| formula | case | theory | remark | result |
|---|---|---|---|---|
| gaseous Zr(NEtMe)4 | name: tetrakis(ethylmethylamido)zirconium (TEMAZ) | B2GP-PLYP-D3(BJ)//ωB97X-D3(BJ) | not checked against measurements; more diffuse functions might bind the anion more; the ion is at best metastable | adiabatic electron affinity (AEA) -0.50 eV; vertical detachment energy of the anion 0.02 eV |
| gaseous SiMe2(CH2Ph) | name: (benzyl)dimethylsilicon | ωB97M-V//ωB97X-D3(BJ) | not checked against measurements | adiabatic electron affinity (AEA) 1.20 eV |
| gaseous Ge(allyl)Cl2 | name: (allyl)dichlorogermanium | ωB97M-V//ωB97X-D3(BJ) | not checked against measurements | adiabatic electron affinity (AEA) 3.08 eV |
| gaseous Mo(Me-amd) | name: (N,N'-dimethylacetamidinato)molybdenum | ωB97M-V//ωB97X-D3(BJ) | not checked against measurements; a ground state's spin is unsure | adiabatic electron affinity (AEA) 0.44 eV; vertical detachment energy of the anion 0.58 eV |
| gaseous GeH3(SiH3) | name: (silyl)germane | B2GP-PLYP-D3(BJ)//ωB97X-D3(BJ) | not checked against measurements; the ion is at best metastable | adiabatic electron affinity (AEA) -0.52 eV; vertical detachment energy of the anion 0.83 eV |
| gaseous SiCpH3 | name: (cyclopentadienyl)silane | PBE0-D3(BJ)//ωB97X-D3(BJ) | not checked against measurements; the ion is at best metastable | adiabatic electron affinity (AEA) -0.44 eV; vertical detachment energy of the anion 1.54 eV |
| gaseous iPr | name: isopropyl radical | r2SCAN-D4//ωB97X-D3(BJ) | this method's mean absolute error is over its lab check's limit; more diffuse functions might bind the anion more; the ion is at best metastable | adiabatic electron affinity (AEA) -0.42 eV |
| gaseous C2F5I | name: pentafluoroiodoethane | B2GP-PLYP-D3(BJ)//ωB97X-D3(BJ) | not checked against measurements | adiabatic electron affinity (AEA) 1.41 eV |
| gaseous COCl2 | name: carbonyl chloride | B2GP-PLYP-D3(BJ)//ωB97X-D3(BJ) | not checked against measurements | adiabatic electron affinity (AEA) 1.26 eV; vertical detachment energy of the anion 3.49 eV |
| gaseous PhNO2 | name: nitrobenzene | PBE0-D3(BJ)//ωB97X-D3(BJ) | this method's mean absolute error is over its lab check's limit | adiabatic electron affinity (AEA) 1.15 eV |
| gaseous H2SO4 | name: sulfuric acid | CCSD(T)//ωB97X-D3(BJ) | not checked against measurements | adiabatic EA (anion relaxes to weakly associated fragments) 1.87 eV; E(neutral) − E(anion) at the optimised anion geometry (weakly bound fragments) 3.98 eV |
| gaseous PtI2 | name: platinum diiodide | PBE0-D3(BJ)//ωB97X-D3(BJ) | not checked against measurements | adiabatic electron affinity (AEA) 3.44 eV |
| gaseous TeO2F | name: fluorodioxotellurium | r2SCAN-D4//ωB97X-D3(BJ) | this method's mean absolute error is over its lab check's limit | adiabatic electron affinity (AEA) 4.18 eV |
| gaseous SiF3(OH) | name: trifluoro(hydroxy)silane | PBE0-D3(BJ)//ωB97X-D3(BJ) | not checked against measurements; the ion is at best metastable | adiabatic electron affinity (AEA) -0.52 eV; vertical detachment energy of the anion 2.12 eV |
| gaseous V | name: vanadium atom | ωB97M-V//ωB97X-D3(BJ) | not checked against measurements; a ground state's spin is unsure | adiabatic electron affinity (AEA) 0.45 eV |
| gaseous [AlH3]2 | name: aluminium trihydride dimer | ωB97M-V//ωB97X-D3(BJ) | not checked against measurements | electron affinity (adiabatic, anion rearranged) 0.33 eV; vertical detachment energy of the isomerized anion 2.18 eV |